First-principles data

At the r²SCAN+D3(BJ)-ATM level, ScBiSe2Cl2 (space group Cm) shows a formation energy per atom of -1.50 eV per atom.